{"formula": "ZrO2-SiO2-Y2O3 glass (molar ratio 53.4:33:13.6)", "xc": "r2SCAN+rVV10", "remark": "a learned potential made the glass", "mean Born charge of O [e]": -2.25, "mean Born charge of Si [e]": 3.48, "mean Born charge of Y [e]": 3.85, "mean Born charge of Zr [e]": 4.87}
{"formula": "ZrO2-HfO2-Al2O3 glass (molar ratio 64.9:27:8.1)", "xc": "r2SCAN+rVV10", "remark": "a learned potential made the glass", "mean Born charge of Al [e]": 3.05, "mean Born charge of Hf [e]": 5.05, "mean Born charge of O [e]": -2.47, "mean Born charge of Zr [e]": 5.06}